Simulation summary

* CaMg2As2 (P-3m1), Mg vacancy, in the growth that favours it most: r2SCAN with HSE06 band edges formation energy at the VBM for charge state +2 2.69 eV, formation energy at the VBM for charge state 0 2.52 eV, formation energy at the VBM for charge state -1 2.54 eV, formation energy at the VBM for charge state -2 2.65 eV
* Ba3Y(BO3)3 (R-3), (11-20) surface, ending in BaO over Ba, from the bulk band edges: HSE electron affinity -1.41 eV
* Sr3SiO (Pnma), N-on-Si substitution: DD-RSH-CAM donor level (1+/0) above E_v 0.36 eV, donor level (1+/0) below E_c 0.29 eV
* Mg2HgSe3 (Cc), Mn on Mg's site, site 4a at 0 0.08 0, in the growth that favours it most: r2SCAN+rVV10 with HSE06 band edges (remark: further charges may be stable) formation energy for E_F in the middle of the band gap -0.07 eV
* Sc2O2S (P63/mmc), O vacancy: r2SCAN with HSE06 band edges (remark: further charges may be stable) 0–0 transition energy for electron capture starting from charge state +2 1.66 eV, relaxation energy E_rel (electron capture, initial charge +2) 0.55 eV, average phonon energy ⟨ħω⟩ for electron trapping at a defect of charge +2 47 meV, lower bound to the Huang-Rhys S factor for electron capture at a centre in charge state +2 11.9, classical energy barrier to non-radiative electron capture by the defect in charge state +2 0.55 eV, emission peak energy for radiative electron capture in charge state +2 1.11 eV
* Cs2PdSb2(110) slab (Cmcm), Cs termination above Sb and Cs, from the bulk band edges: HSE ionization energy 2.78 eV
* Sr2PtAl (R3m): r2SCAN+rVV10 formation energy -0.67 eV per atom
* Cu2CdSiTe2Se2 (Fmm2), F-on-Te substitution, under the most favorable growth conditions for the defect: r2SCAN+rVV10 with HSE06 band edges formation energy at the VBM for charge state +1 1.19 eV, formation energy at the VBM for charge state -1 3.06 eV, formation energy at the VBM for charge state -2 4.64 eV, formation energy at the VBM for charge state -3 6.41 eV
* Bi3SbTe6 (R-3m), Br-on-Te substitution, under growth conditions most conducive to the defect, on the 3a site at (0, 0, 0): r2SCAN+rVV10 with HSE06 band edges formation energy at the VBM for charge state +1 -0.10 eV, formation energy at the VBM for charge state 0 0.61 eV, formation energy at the VBM for charge state -1 1.79 eV
* Zn0.375Ni0.625WO4 (P2/c), random alloy: r2SCAN+U formation energy -2.00 eV per atom
* ordered Mg0.5Zn0.5SiAs2(101) slab (I-4), a half-occupied layer of As termination above Mg, from the bulk band edges: r²SCAN ionization energy 4.66 eV
* Ruddlesden-Popper Ba2SnO4, neutral Ba-site vacancy, under barium-rich conditions: r²SCAN defect formation energy (no ionic relaxation) 10.21 eV
* zinc-blende InP, vanadium hopping between interstitial positions, q = +3, unpaired electrons: 2: HSE (remark: The program warned of excitonic_instability at the lowest form or on the highest hop, so an electronic state may not be the lowest) migration barrier for 3D percolation 1.27 eV
* α-Hf2O(PO4)2 (C2/m), (001) surface, ending in HfO3 over OP: r²SCAN energy of the lowest unoccupied surface state below the CBM 0.58 eV, mean of the two principal surface stresses (tension positive) 1.0 N/m
* Pd3Zn5(110) slab (Cmmm), Pd termination above Zn: r²SCAN workfunction 4.39 eV
* C20H44Li2N4 (P-1), (10-1) surface, ending in H (out of C2H3) over H, H, CH, H, H, C2H2 (out of C2H3) and H, from the bulk band edges: r2SCAN+rVV10 electron affinity 0.24 eV
* LiHSeO3(102) slab (P212121), LiHO2 termination above O: r²SCAN mean of the two principal surface stresses (tension positive) 0.0 N/m
* ordered Ga0.25Al0.75P (P-43m), neutral P-site vacancy, under phosphorus-rich conditions: r²SCAN defect formation energy (no ionic relaxation) 4.76 eV, total moment difference (final − initial) 1 μB
* Sr2NF (Fd-3m), Sr-site vacancy: r2SCAN with HSE06 band edges no. of unpaired electrons for defect charge +4 0.00, no. of unpaired electrons for defect charge +3 1, no. of unpaired electrons for defect charge +2 2, no. of unpaired electrons for defect charge +1 1, no. of unpaired electrons for defect charge -1 1, no. of unpaired electrons for defect charge -2 0.00
* Al2Se3 (Cc), Mn-on-Al substitution, 4a position with (x, y, z) = (0.03, 0.25, 0.5): r2SCAN+rVV10 with HSE06 band edges acceptor level (0/1-) below E_c 2.13 eV
* BaRh2Si9(021) slab (C2/c), Ba (out of BaRh) termination above Si, Rh (out of BaRh) and Si, from the bulk band edges: HSE electron affinity 2.81 eV
* Ba8Al10O5(BO3)12 (P-1), self-trapped hole: r²SCAN energy gain of the trapped state over the delocalized state 1.33 eV, height of the level above the top of the valence band 2.99 eV, energy cost of the lattice distortion 1.66 eV
* Zr2Al4C5(0001) slab (R-3m), Al termination above C: r²SCAN workfunction 4.26 eV
* B1 LaTe(111) slab, La termination above Te: r2SCAN+rVV10 workfunction 3.26 eV
* Ba5Sb4 (Cmce), Sn-on-Sb substitution, 8f (0, 0.11, 0.61), growth conditions giving the lowest defect formation energy: r2SCAN+rVV10 with HSE06 band edges (remark: further charges may be stable) formation energy at the VBM for charge state 0 0.38 eV, formation energy at the VBM for charge state -1 0.48 eV
* CsScMo2O8 (P-3m1), Mo antisite on the Sc site, under the most favorable growth conditions for the defect: r2SCAN with HSE06 band edges (remark: further charges may be stable) formation energy at the VBM for charge state +3 -6.32 eV, formation energy at the VBM for charge state +2 -4.94 eV, formation energy at the VBM for charge state +1 -2.72 eV, formation energy at the VBM for charge state 0 0.39 eV
* Ag2CuAsO4 (P1), Ni-on-Cu substitution: r2SCAN with HSE06 band edges (remark: further charges may be stable) no. of unpaired electrons for defect charge +1 2
* InAlSb2 (P-4m2), Mg on Al's site: HSE acceptor level (0/1-) above E_v 0.03 eV, acceptor level (0/1-) below E_c 1.23 eV
* AlTiN2 (P4/mmm), neutral Ti vacancy, Ti-rich: r²SCAN E_f 1.80 eV
* W10O29 (P2/m): r²SCAN formation energy -2.31 eV per atom; vs lab value: formation enthalpy = -16200 kJ/mol for W20O58 (monoclinic)
* Heusler Co2MnSi, dilute Au solute: r²SCAN (remark: it replaces Co; with a chemical potential of -0.57 eV for the replaced atom) heat of solution with respect to the pure elemental solute 1.10 eV
* SiO2 (Cc), B on Si's site, site 4a at 0 0.13 0: r2SCAN with HSE06 band edges (remark: further charges may be stable) 0–0 transition energy for electron capture starting from charge state 0 4.34 eV, relaxation energy E_rel (electron capture, initial charge 0) 1.60 eV, average phonon energy ⟨ħω⟩ for electron trapping at a defect of charge 0 100 meV, lower bound to the Huang-Rhys S factor for electron capture at a centre in charge state 0 16.0, classical energy barrier to non-radiative electron capture by the defect in charge state 0 1.17 eV, emission peak energy for radiative electron capture in charge state 0 2.74 eV